Computed values

crystal & case & method & remark & BE(C 1s) relative to E$_{vac}$ of the surface prior to adsorption (single-line experimental calibration) [eV] \\
\hline
amorphous SiO2 with 4.1 Si-CH3 per nm² & C atom (in a molecule with no bond to the surface; bonded to 3 H and N; one of 4 alike) of intact adsorbed Hf(NEtMe)4, coverage 0.69 per nm² & HSE06 ΔSCF on r2SCAN+rVV10 geometries & its lab check passed, but had no case like this; one small patch, and a learned potential made the glass & 290.11 \\